{"formula": "BaP3 (barium phosphide)", "sg": "P2_1/c", "case": "300 K", "xc": "r2SCAN+rVV10", "Λ_median of heat-carrying phonons [nm]": 27, "median velocity of the phonons responsible for heat conduction [km/s]": 2.2, "median phonon scattering time for heat-carrying modes [ps]": 11}
{"formula": "CaLaNiFeO6", "sg": "Pc", "case": "300 K", "xc": "r2SCAN+U", "Λ_median of heat-carrying phonons [nm]": 32, "median velocity of the phonons responsible for heat conduction [km/s]": 3.3, "median phonon scattering time for heat-carrying modes [ps]": 7.8}
{"formula": "K5La4Si4O16F", "sg": "I-4", "case": "300 K", "xc": "DFT (r2SCAN)", "Λ_median of heat-carrying phonons [nm]": 20, "median velocity of the phonons responsible for heat conduction [km/s]": 2.8, "median phonon scattering time for heat-carrying modes [ps]": 6.0}
{"formula": "Lu4Zr3O12 (lutetium zirconium oxide)", "sg": "P1", "case": "600 K", "xc": "DFT (r2SCAN)", "Λ_median of heat-carrying phonons [nm]": 17, "median velocity of the phonons responsible for heat conduction [km/s]": 3.2, "median phonon scattering time for heat-carrying modes [ps]": 4.3}
{"formula": "ErSeI", "sg": "Pmmn", "case": "600 K", "xc": "r2SCAN+rVV10", "Λ_median of heat-carrying phonons [nm]": 6.6, "median velocity of the phonons responsible for heat conduction [km/s]": 1.5, "median phonon scattering time for heat-carrying modes [ps]": 4.5}
{"formula": "LaAs2", "sg": "P21/c", "case": "at 300 K", "xc": "r2SCAN+rVV10", "Λ_median of heat-carrying phonons [nm]": 38, "median velocity of the phonons responsible for heat conduction [km/s]": 2.2, "median phonon scattering time for heat-carrying modes [ps]": 15}
{"formula": "Sr2Cu2O5 (strontium copper oxide)", "sg": "Pbam", "case": "300 K", "xc": "DFT (r2SCAN)", "Λ_median of heat-carrying phonons [nm]": 13, "median velocity of the phonons responsible for heat conduction [km/s]": 3.0, "median phonon scattering time for heat-carrying modes [ps]": 3.8}
{"formula": "Ba3MgGeN4", "sg": "Pnna", "case": "300 K", "xc": "DFT (r2SCAN)", "Λ_median of heat-carrying phonons [nm]": 19, "median velocity of the phonons responsible for heat conduction [km/s]": 2.0, "median phonon scattering time for heat-carrying modes [ps]": 9.3}
{"formula": "MgF2 (magnesium fluoride)", "sg": "I4_1/amd", "case": "600 K", "xc": "DFT (r2SCAN)", "Λ_median of heat-carrying phonons [nm]": 6.3, "median velocity of the phonons responsible for heat conduction [km/s]": 3.3, "median phonon scattering time for heat-carrying modes [ps]": 1.8}
{"formula": "Na2UTeO7", "sg": "Ama2", "case": "at 300 K", "xc": "DFT (r2SCAN)", "Λ_median of heat-carrying phonons [nm]": 13, "median velocity of the phonons responsible for heat conduction [km/s]": 2.5, "median phonon scattering time for heat-carrying modes [ps]": 4.7}
{"formula": "ZnGeAsP", "sg": "Cc", "case": "at 300 K", "xc": "DFT (r2SCAN)", "Λ_median of heat-carrying phonons [nm]": 250, "median velocity of the phonons responsible for heat conduction [km/s]": 2.8, "median phonon scattering time for heat-carrying modes [ps]": 81}
{"formula": "ordered ZnGe0.5Si0.5P2", "sg": "I-4", "case": "300 K", "xc": "DFT (r2SCAN)", "Λ_median of heat-carrying phonons [nm]": 640, "median velocity of the phonons responsible for heat conduction [km/s]": 3.5, "median phonon scattering time for heat-carrying modes [ps]": 150}
{"formula": "CuMnCr4Se8", "sg": "F-43m", "case": "at 300 K", "xc": "DFT (r2SCAN)", "Λ_median of heat-carrying phonons [nm]": 120, "median velocity of the phonons responsible for heat conduction [km/s]": 2.2, "median phonon scattering time for heat-carrying modes [ps]": 34}
{"formula": "LaScTe3 (lanthanum scandium telluride)", "sg": "Pnma", "case": "300 K", "xc": "r2SCAN+rVV10", "Λ_median of heat-carrying phonons [nm]": 12, "median velocity of the phonons responsible for heat conduction [km/s]": 1.5, "median phonon scattering time for heat-carrying modes [ps]": 8.5}
{"formula": "BaAl4Sb2O12", "sg": "I4/m", "case": "600 K", "xc": "DFT (r2SCAN)", "Λ_median of heat-carrying phonons [nm]": 21, "median velocity of the phonons responsible for heat conduction [km/s]": 3.1, "median phonon scattering time for heat-carrying modes [ps]": 9.0}
{"formula": "TlSc3(BO3)4", "sg": "R32", "case": "300 K", "xc": "DFT (r2SCAN)", "Λ_median of heat-carrying phonons [nm]": 8.3, "median velocity of the phonons responsible for heat conduction [km/s]": 2.9, "median phonon scattering time for heat-carrying modes [ps]": 2.9}